{"compound": "ordered Sc0.25Ga0.25Al0.5N", "space_group": "P3m1, no. 156", "system": "at a pressure of 6 GPa", "method": "r2SCAN meta-GGA", "ΔV/V0 [%]": -3.002}
{"compound": "InBN2", "space_group": "P-4m2, no. 115", "system": "at a pressure of 4.5 GPa", "method": "r2SCAN meta-GGA", "ΔV/V0 [%]": -1.945}
{"compound": "Al2BPAs2", "space_group": "P3m1, no. 156", "system": "at a pressure of 6 GPa", "method": "r2SCAN meta-GGA", "ΔV/V0 [%]": -5.903}
{"compound": "TiClI3", "space_group": "P63mc", "system": "at 1.5 GPa", "method": "HSE06+D3", "ΔV/V0 [%]": -16.89}
{"compound": "ilmenite-type ZnSiO3", "space_group": "R-3, no. 148", "system": "at a pressure of 2.5 GPa", "method": "r2SCAN meta-GGA", "ΔV/V0 [%]": -1.145}
{"compound": "Ta5W", "space_group": "P-3m1", "system": "at 16 GPa", "method": "r2SCAN meta-GGA", "ΔV/V0 [%]": -6.286}
{"compound": "ZnN2F2", "space_group": "C2/m, no. 12", "system": "at a pressure of 0.5 GPa", "method": "rVV10", "ΔV/V0 [%]": -2.295}
{"compound": "Te", "space_group": "P3_121, no. 152", "system": "at a pressure of 2 GPa", "method": "r2SCAN meta-GGA", "ΔV/V0 [%]": -9.354}
{"compound": "ordered In0.2Ga0.8P0.2As0.8", "space_group": "R3m, no. 160", "system": "at a pressure of 3 GPa", "method": "HSE06 hybrid DFT", "ΔV/V0 [%]": -3.816}
{"compound": "TiSiC2", "space_group": "P3m1, no. 156", "system": "at a pressure of 12 GPa", "method": "HSE06 hybrid DFT", "ΔV/V0 [%]": -5.697}
{"compound": "hafnium indium nitride Hf2In2N", "space_group": "R-3m, no. 166", "system": "at a pressure of 12 GPa", "method": "r2SCAN meta-GGA", "ΔV/V0 [%]": -8.005}
{"compound": "Cu4S3O", "space_group": "I-42m, no. 121", "system": "at a pressure of 7.5 GPa", "method": "r2SCAN meta-GGA", "ΔV/V0 [%]": -7.217}
{"compound": "ordered Sn0.5Ge0.5", "space_group": "R-3m, no. 166", "system": "at a pressure of 1 GPa", "method": "r2SCAN meta-GGA", "ΔV/V0 [%]": -1.870}
{"compound": "layered perovskite K2SrTa2O7", "system": "at a pressure of 12 GPa", "method": "r2SCAN meta-GGA", "ΔV/V0 [%]": -8.286}
{"compound": "SnSiGe2", "space_group": "R3m", "system": "at 1 GPa", "method": "r2SCAN meta-GGA", "ΔV/V0 [%]": -1.459}
{"compound": "rutile VO2", "system": "at a pressure of 10 GPa", "method": "r2SCAN meta-GGA", "ΔV/V0 [%]": -3.632}